Compound, Symmetry, System, Functional, "d_min(Sn–Ga), q = 0 [angstrom]", "Δr(Sn) from the lattice site, q = 0 [angstrom]"
zinc-blende GaAs, F-43m, Sn on As's site, HSE, 2.53, 0.03